interface between Hf3Mo and amorphous hafnium oxide by DFT-r2SCAN (remark: a learned potential made the glass; this method failed a lab check: effective work function on HfO₂) -> effective work function 3.51 eV
Pnma bismuth trifluoride (100) covered by Pm-3m VTc(110), lattice match 2 by r²SCAN+rVV10 (remark: this method failed a lab check: work of separation) -> ideal work of separation (W_sep) 1.63 J m⁻²
monolayer α-In2Se3 (octahedral In down) on TaN(100) by r²SCAN+rVV10 with HSE06 band edges (remark: the sheet didn't stay whole; this method failed a lab check: a barrier's change between two contacts, against spectra) -> Schottky barrier height for electrons -0.290 eV, Schottky barrier height for holes 1.83 eV
interface of β-Al0.5In0.25Ga1.25O3 with β-In0.25Ga1.75O3, (001) orientation, at the in-plane lattice constant of β-Al0.5In0.25Ga1.25O3 by a dielectric-dependent hybrid+SOC -> CBM of the second layer relative to the first layer -0.329 eV, computed band gap of the first layer 5.11 eV, computed band gap of the second layer 4.83 eV
F-43m beryllium sulfide (110)/C2/c bismuth vanadate (110) heterojunction by r²SCAN+rVV10 with HSE06 band edges -> VBM of the film relative to the substrate 0.665 eV, CBM of the film relative to the substrate 1.60 eV
Pm-3m rubidium calcium fluoride (110)/R-3m copper indium oxide (01-12) heterojunction by r²SCAN+rVV10 with HSE06 band edges -> VBM of the film relative to the substrate -4.53 eV, CBM of the film relative to the substrate 2.50 eV
P-6m2 MoC(10-10) on Pa-3 MgSe2(100) by r²SCAN+rVV10 -> minimum distance across the interface d_min 1.93 Å, interface dipole Δ 0.608 eV
Im-3m tungsten(111) covered by Fd-3m TiW(111) [bcc (111)], lattice match 2 by r²SCAN+rVV10 -> ideal work of separation (W_sep) 8.02 J m⁻², minimum distance across the interface d_min 2.74 Å, ΔΦ (film relative to the substrate) 0.199 eV
Pm-3m cesium lead fluoride (100) covered by P-3m1 CaZn2P2(0001) by r²SCAN+rVV10 -> ideal work of separation (W_sep) 0.525 J m⁻², minimum distance across the interface d_min 2.08 Å, interface dipole Δ 2.85 eV
P63mc cadmium sulfide (10-10) covered by Pm-3m BaNbO3(100) by r²SCAN+rVV10 -> minimum distance across the interface d_min 2.40 Å, interface dipole Δ -2.27 eV
Im-3m tungsten(100) covered by P4/mbm Hf3Si2(100) by r²SCAN+rVV10 -> ideal work of separation (W_sep) 5.14 J m⁻², minimum distance across the interface d_min 2.59 Å, ΔΦ (film relative to the substrate) -0.903 eV
P63/mmc InGaO3(0001)/Fm-3m strontium telluride (100) heterojunction, lattice match 2 by r²SCAN+rVV10 with HSE06 band edges -> VBM of the film relative to the substrate -3.75 eV, CBM of the film relative to the substrate -2.65 eV
F-43m gallium nitride (110) covered by I-42d copper aluminum diselenide (110) by r²SCAN+rVV10 -> ideal work of separation (W_sep) 0.941 J m⁻², minimum distance across the interface d_min 1.88 Å, interface dipole Δ 0.682 eV
scandium gallium oxide (Sc4Ga2O) (I4/mmm, tetragonal) by DFT-r2SCAN (remark: the crystal is unstable) -> energy liberated by reaction with solid Al 1.59 eV per Al atom
P-6m2 tantalum nitride (11-20)/Cm AlGa3N4(010) [wurtzite (11-20)] contact by r²SCAN+rVV10 with HSE06 band edges (remark: this method failed a lab check: a barrier's change between two metals on one substrate) -> Schottky barrier height for electrons 1.60 eV, Schottky barrier height for holes 2.14 eV
P-4m2 InGaAs2(100) [zincblende (110)] on P3221 SiO2(10-11), fit 2 by r²SCAN+rVV10 -> minimum distance across the interface d_min 1.79 Å